{"compound": "Bi3 Sb1 Sn3", "space_group": "P1̄, #2", "system": "Al atom occupying a Sn lattice site (Al_Sn) (site 2 of 3), dopant: Al, 16.7%", "method": "SCAN", "electronic density of states near the Fermi level (within about 0.4 eV) [states/eV per atom]": 0.512}
{"compound": "Al1 Bi1 O3", "space_group": "P4mm, #99", "system": "Hg atom occupying an Al lattice site (Hg_Al), 1 out of 8", "method": "DFT-LDA", "remark": "doubtful", "net spin magnetic moment per cell [Bohr magnetons]": 0.455, "highest spin moment of any atom [Bohr magnetons]": 0.048}
{"compound": "Mg2 Ra1 S3", "space_group": "Immm, #71", "system": "(0 1 0) slab, 13.0-Å-thick slab", "method": "r2SCAN+D4", "conduction band minimum below the vacuum level [eV]": 2.40}
{"compound": "B2 VRu", "system": "Ca atom occupying a vanadium lattice site (Ca_V), dopant: Ca, 25%", "method": "GGA-PBEsol", "electronic density of states near the Fermi level (within about 0.4 eV) [states/eV per atom]": 0.988}
{"compound": "Mn3 Ni2 Re3 Si8 Y4", "space_group": "I4̄2m, #121", "method": "r²SCAN", "magnetization M [μ_B/atom]": 0.53}
{"compound": "Cl6 Fr2 Ni1", "space_group": "Fm3̄m, #225", "method": "GGA-PBEsol", "formation energy [eV atom⁻¹]": -1.23}
{"compound": "B3 P2 Sb1", "space_group": "P3m1, #156", "system": "neutral antisite B on the P sublattice (B_P) (site 4 of 4), cell size N_atoms = 48", "method": "GGA-PBEsol", "remark": "doubtful: the moment doesn't fit the electron count, so bands are partly filled on this k-mesh", "calculated E_gap (HOMO-LUMO) [eV]": 0.000}
{"compound": "NbMo2", "space_group": "I4/mmm", "system": "(110) surface, 11.2 Å film", "method": "HISS", "remark": "doubtful: it includes the strain energy of another functional's geometry", "specific surface energy [J/m2]": 3.29}
{"compound": "P1 S1 U1", "space_group": "P4/nmm, #129", "system": "(1 0 0) slab, 7.4-Å-thick slab", "method": "PBEsol+D4", "magnetization M [μ_B/atom]": 0.61}
{"compound": "zinc-blende BeS", "space_group": "F4̄3m, #216", "experimental value": "a = 4.86 Å (sphalerite, powder), density = 2.36 g/cm³ (cubic, 298 K)", "method": "r²SCAN", "a-axis length [angstrom]": 4.869, "calculated density [g cm⁻³]": 2.364, "average distance from each atom to its closest neighbor [angstrom]": 2.108, "average distance d_avg from Be to the 4 nearest atoms [angstrom]": 2.108}
{"compound": "KIrSe2", "space_group": "R-3m", "system": "(11-20) surface, 7.7 Å film", "method": "HSE", "calculated energy gap [eV]": 1.18}
{"compound": "chalcopyrite AgGaSe₂", "system": "Te atom occupying a Ga lattice site (Te_Ga), dopant: Te, 10%", "method": "r²SCAN", "net spin magnetic moment per cell [Bohr magnetons]": 1, "highest spin moment of any atom [Bohr magnetons]": 0.285}